Computed values

We ran r2SCAN+rVV10 on H2 Li3 P1 (space group Pmc2_1, #26) and found that its ΔE vs. competing phases is 17 meV/atom.